Simulation summary

- Heusler GaMnRu2: PBEsol+DMFT (remark: not the ground state) largest lasting moment of a d shell in the paramagnet 2.846 μB, largest instantaneous moment of a d shell 3.170 μB
- Mo3SSe7W [Pm, monoclinic], Fe replacing Mo (Fe_{Mo}) (site 1 of 3), substituted fraction x = 1/12: rVV10 net spin moment of the cell 2 μB, largest spin moment on one atom 1.306 μB
- Cs2MgSnTe4 (cesium magnesium tin telluride) [I-42m, tetragonal]: DFT (PBEsol) calculated band gap 1.01 eV
- (001)-oriented intermetallic Pd7Cu4In surface [P-1, triclinic], 13.2 Å slab: WC work function 4.93 eV
- AsS4Sc [I-4, tetragonal]: r²SCAN+D3(BJ)-ATM mean electron effective mass 1.17 m_e
- (11-20)-oriented intermetallic Pt2NiCu5 surface [R3m, rhombohedral], 3.9 Å slab: optB88-vdW net magnetic moment 0.13 μB/atom
- intermetallic FeIr4Zn [P4/mmm, tetragonal]: MACE-MPA-0 (machine-learned potential) (remark: not the ground state) formation energy -0.04 eV/atom
- Co2Ni3 [I4/mmm]: r2SCAN meta-GGA net magnetic moment 1.14 μB/atom
- HfSnO4 [P2/c], (001) surface, 10.5 Å film: DFT (PBEsol) surface energy 1.57 J/m2
- (100)-oriented intermetallic Au2Ag3In2 surface [C2/m, monoclinic], 9.6 Å slab: OFR2 work function 4.12 eV
- As2Cu6PS7 [P1, triclinic], two solute atoms near each other: PET-OMat-S (machine-learned potential) interaction energy of the pair (negative for attraction) -0.110 eV
- intermetallic MoPt2Cu [Cmmm, orthorhombic]: HSE06 hybrid DFT calculated band gap 0.00 eV